Formula; Symmetry; Case; Method; Volume [Å³/atom]
monoclinic Cd1 Ga4 O8 Zn1; C2/m; -; GFN1-xTB (tight binding); 11.5
L12 Ni₃In; -; +2% strain applied along the [110] axis; MACE-MPA-0 (machine-learned potential); 13.2